Task: estimate the r2SCAN on HSE06 geometries result for a palladium dopant on a gallium site in α-GaN (charge 0, spin 3/2, about C3v symmetry, nucleus: Ga with 4 N at 1.95 to 1.96 Å, 5.18 Å from the atom with the most spin).
Answer: C$_Q$(⁶⁹Ga) 3.42 MHz and N↑ − N↓ in the atom's Voronoi cell 0.000 electrons